Computed values

compound	case	theory	remark	result
bare W(110) slab	reaction HfCp(OMe)3 → C8H13HfO3* + H* (by C-H scission; HfCp(OMe)3 = (cyclopentadienyl)trimethoxohafnium) at a full inhibitor layer of acetylacetone (enol) (bound by Hacac → C5H7O2* + ½ H2; 2.7 per nm²), less one molecule per cell,, 1.48 nm² cell, gas at 10 Pa	transition-state theory on r²SCAN+rVV10	not checked against measurements; from a constrained structure, not a true saddle; other bonds change too; with estimated vibrations	log10 of the site-normalised net rate (s⁻¹) at 150 °C, parallel reactions not considered 2.7; log10 of the site-normalised net rate (s⁻¹) at 250 °C, parallel reactions not considered 4.0; log10 of the site-normalised net rate (s⁻¹) at 350 °C, parallel reactions not considered 4.0
a-SiO2 (4.1 OH/nm²)	reaction [C4H9O3P]H* + RuCp2 → [C4H9O3P]Ru(C5H5)* + CpH (RuCp2 = bis(cyclopentadienyl)ruthenium) at a full inhibitor layer of butylphosphonic acid (bound by BuPO3H2 + OH* → PC4H10O3* + H2O; 3.4 per nm²), 1.45 nm² cell, gas at 10 Pa	transition-state theory on optB88-vdW//r²SCAN+rVV10	not checked against measurements; one patch of a glass that a learned potential made; the slab has a lower form; with estimated vibrations	log10 of the site-normalised net rate (s⁻¹) at 150 °C, parallel reactions not considered -19.7; log10 of the site-normalised net rate (s⁻¹) at 250 °C, parallel reactions not considered -16.0; log10 of the site-normalised net rate (s⁻¹) at 350 °C, parallel reactions not considered -13.6
bare TiN(100)	reaction [C2F3O2]* + Ru(EtCp)2 → EtCp* + [C2F3O2]Ru(EtCp)* (Ru(EtCp)2 = bis(ethylcyclopentadienyl)ruthenium) at a full inhibitor layer of CF3COOH (bound by CF3COOH → C2O2F3* + ½ H2; 5.6 per nm²), 1.78 nm² cell, gas at 10 Pa	transition-state theory on optB88-vdW//r²SCAN+rVV10	not checked against measurements; from a constrained structure, not a true saddle; the final products' energy is unknown; with estimated vibrations	log10 of the site-normalised net rate (s⁻¹) at 150 °C, parallel reactions not considered -82.1; log10 of the site-normalised net rate (s⁻¹) at 250 °C, parallel reactions not considered -66.6; log10 of the site-normalised net rate (s⁻¹) at 350 °C, parallel reactions not considered -56.0
bare Ru(0001)	reaction CHO2* + H2 → HCOOH + H* at a full inhibitor layer of HCOOH (bound by HCOOH → CHO2* + ½ H2; 7.6 per nm²), 1.57 nm² cell, gas at 10 Pa	transition-state theory on rev-vdW-DF2//r²SCAN+rVV10	r2SCAN+rVV10 missed its lab check on layers' densities and losses	log10 of the site-normalised net rate (s⁻¹) at 150 °C, parallel reactions not considered -5.6; log10 of the site-normalised net rate (s⁻¹) at 250 °C, parallel reactions not considered -4.1; log10 of the site-normalised net rate (s⁻¹) at 350 °C, parallel reactions not considered -3.0; log10 of the site-normalised net rate (s⁻¹) at 450 °C, parallel reactions not considered -2.3
a-Al2O3 (7.2 OH/nm²)	reaction OH* + APTES → C9H22NO3Si* + H2O (APTES = (3-aminopropyl)triethoxysilane), 1.11 nm² cell, gas at 10 Pa	transition-state theory on ωB97M-V//r²SCAN+rVV10	r2SCAN+rVV10 missed its lab check on sticking probabilities; a lower path may exist; crowded by its periodic images; one patch of a glass that a learned potential made; the slab has a lower form; with estimated vibrations	log10 of the site-normalised net rate (s⁻¹) at 150 °C, parallel reactions not considered -7.7; log10 of the site-normalised net rate (s⁻¹) at 250 °C, parallel reactions not considered -4.0; log10 of the site-normalised net rate (s⁻¹) at 350 °C, parallel reactions not considered -1.5; log10 of the site-normalised net rate (s⁻¹) at 450 °C, parallel reactions not considered -1.0
non-crystalline Si3N4 with 4.3 surface NH2 and 4.3 surface NH per square nanometer	reaction Ru(tmm)(CO)3 → Ru(tmm)(CO)2* + CO (Ru(tmm)(CO)3 = tricarbonyl(trimethylenemethane)ruthenium) at a full inhibitor layer of acetic acid (bound by AcOH + NH2* → C2H3O2* + NH3; 4.3 per nm²), less one molecule per cell,, 1.16 nm² cell, gas at 10 Pa	transition-state theory on optB88-vdW//r²SCAN+rVV10	not checked against measurements; its edge-sharing tetrahedra may be unusually reactive; one patch of a glass that a learned potential made; the slab has a lower form; with estimated vibrations	log10 of the site-normalised net rate (s⁻¹) at 150 °C, parallel reactions not considered -10.0; log10 of the site-normalised net rate (s⁻¹) at 250 °C, parallel reactions not considered -8.2; log10 of the site-normalised net rate (s⁻¹) at 350 °C, parallel reactions not considered -6.9
bare Mo(110)	reaction Mo(PhEt)2 → Mo(PhEt)* + PhEt* (Mo(PhEt)2 = bis(ethylbenzene)molybdenum) at a full inhibitor layer of ethanol (bound by EtOH → C2H5O* + ½ H2; 5.9 per nm²), 1.54 nm² cell, gas at 10 Pa	transition-state theory on r²SCAN+rVV10	not checked against measurements; a by-product's leaving isn't counted; from a constrained structure, not a true saddle; the inhibitors move aside, over an unknown barrier; the top may be a constrained point on the way into the layer; with estimated vibrations	log10 of the site-normalised net rate (s⁻¹) at 150 °C, parallel reactions not considered -38.8; log10 of the site-normalised net rate (s⁻¹) at 250 °C, parallel reactions not considered -31.6; log10 of the site-normalised net rate (s⁻¹) at 350 °C, parallel reactions not considered -26.6
amorphous HfO2 with 6.7 OH per nm²	reaction O-H* + Hf(MeCp)2Me2 → O-Hf(MeCp)Me2* + MeCpH (Hf(MeCp)2Me2 = dimethylbis(methylcyclopentadienyl)hafnium) at a full inhibitor layer of butanethiol (bound by BuSH + OH* → C4H9S* + H2O; 3.3 per nm²), 1.19 nm² cell, gas at 10 Pa	transition-state theory on ωB97M-V//r²SCAN+rVV10	not checked against measurements; a higher saddle may lie on the way; a surface atom is drawn up, over an unknown barrier; an unconfirmed saddle; one patch of a glass that a learned potential made; the separated products may be too high; with estimated vibrations	log10 of the site-normalised net rate (s⁻¹) at 150 °C, parallel reactions not considered -29.9; log10 of the site-normalised net rate (s⁻¹) at 250 °C, parallel reactions not considered -24.7; log10 of the site-normalised net rate (s⁻¹) at 350 °C, parallel reactions not considered -21.2
bare Cu(111) slab	reaction Hf(NMe2)4 → C8H23HfN4* + H* (by C-H scission; Hf(NMe2)4 = tetrakis(dimethylamido)hafnium) at a full inhibitor layer of 2,2,6,6-tetramethyl-3,5-heptanedione (enol) (bound by Hthd → C11H19O2* + ½ H2; 1.3 per nm²), 1.48 nm² cell, gas at 10 Pa	transition-state theory on rev-vdW-DF2//r²SCAN+rVV10	not checked against measurements; assumes that the H is carried off; the inhibitors move aside, over an unknown barrier; with estimated vibrations	log10 of the site-normalised net rate (s⁻¹) at 150 °C, parallel reactions not considered -9.3; log10 of the site-normalised net rate (s⁻¹) at 250 °C, parallel reactions not considered -8.6; log10 of the site-normalised net rate (s⁻¹) at 350 °C, parallel reactions not considered -8.1
H/Si(100)-(2×1) at one H per dimer atom	reaction Si-H* + Mo(C6H6)2 → Si-Mo(C6H6)(C6H6·H)*, 1.18 nm² cell, gas at 10 Pa	transition-state theory on optB88-vdW//r²SCAN+rVV10	r2SCAN+rVV10 missed its lab check on sticking probabilities; a lower path may exist; a structure isn't fully relaxed; with estimated vibrations	log10 of the site-normalised net rate (s⁻¹) at 150 °C, parallel reactions not considered -16.1; log10 of the site-normalised net rate (s⁻¹) at 250 °C, parallel reactions not considered -12.9; log10 of the site-normalised net rate (s⁻¹) at 350 °C, parallel reactions not considered -10.6; log10 of the site-normalised net rate (s⁻¹) at 450 °C, parallel reactions not considered -9.3